First-principles data

CuBiO2 in C2/m was studied in MACE-MPA-0 (machine-learned potential), where its ΔHf equals -1.01 eV/atom.

Within r²SCAN+rVV10, CoAlRuCu in I4/mmm, tetragonal is found to have a ΔHf of -0.16 eV/atom.

Ba₃Sc₂ZrS₅O₄ in P1, triclinic was studied in MS-PBEl (remark: doubtful: it includes the strain energy of another functional's geometry), where its ΔHf equals -2.43 eV/atom.

Zr3N in R-3c was studied in GGA-PBEsol, where its ΔHf equals -1.02 eV/atom.

InGa₄Sb₅ in Imm2, orthorhombic was studied in PET-MAD-S 1.6+D3(BJ) (machine-learned potential), where its ΔHf equals -0.21 eV/atom.

Cd3MgSeTe3 in R3m was studied in PET-OMAD-S (machine-learned potential), where its ΔHf equals -0.54 eV/atom.

MoRhAl in I4mm was studied in PET-OMat-S (machine-learned potential), where its ΔHf equals -0.48 eV/atom.

Within rev-vdW-DF2, Fe₄AsP in Imma, orthorhombic (remark: not the ground state; doubtful: it includes the strain energy of another functional's geometry) is found to have a ΔHf of -0.23 eV/atom.